Calculated properties

RPBE gives Si diffusion along the Σ7 (21-30)[0001] symmetric tilt grain boundary in hcp Ru (remark: the same calculation in r2SCAN missed its lab check) an energy of the substitutional Si above the most stable state of Si there of 0.00 eV, an energy of the pair of substitutional Si and a vacancy on Ru sites above the most stable state of Si there of 0.67 eV and an energy of the Si interstitial or interstitialcy above the most stable state of Si there of 0.85 eV. RPBE gives Si interface diffusion at the Mo(110) ∥ TiN(111) CSL interface (Ti termination) (matched at 14:13 surface cells, rotated by 0.8°, TiN strained by 0.2% and -2.7%) (remark: the same calculation in r2SCAN missed its lab check; an idealized interface) an energy of the substitutional Si above the most stable state of Si there of 0.00 eV, an energy of the pair of substitutional Si and a vacancy on Mo sites above the most stable state of Si there of 2.36 eV and an energy of the Si interstitial or interstitialcy above the most stable state of Si there of 2.40 eV. r²SCAN predicts that Si diffusion along the Σ5 twist grain boundary on the (001) plane of fcc Al (remark: this method missed its lab check) has an energy of the substitutional Si above the most stable state of Si there of 0.00 eV, an energy of the pair of substitutional Si and a vacancy on Al sites above the most stable state of Si there of 0.48 eV and an energy of the Si interstitial or interstitialcy above the most stable state of Si there of 0.84 eV.